Calculated properties

HSE06 run on θ-Al2O3, Hf incorporated on the Al sublattice (Hf(Al)), charge 0, spin 1/2, on the Al site with 6 O at a mean 1.93 Å, about Cs symmetry, nucleus: Al with 4 O at 1.76 to 1.79 Å, 3.0 Å from the atom with the most spin, mean of 2 alike (remark: the sign means little, as η is near 1) finished: aluminum-27 nuclear quadrupole coupling eQV_zz/h = -5.03 MHz, quadrupolar asymmetry parameter η_Q = 0.93